Computed values

We ran rev-vdW-DF2 on the band of the rock of CH3 bonded to N (the 3rd highest in wavenumber of 4 such; 2 modes per cell) at the reacting site after the step O-H* + SiMe2(NMe2)2 → O-SiMe(NMe2)2* + CH4 on (101) surface of α-cristobalite SiO₂ with 4.9 Q³ silanols/nm² (A_cell = 1.6 nm²) (remark: not checked against measurements; the product may have lower forms) and found that its infrared intensity (per cell, field normal to the surface) is 9.1 km/mol.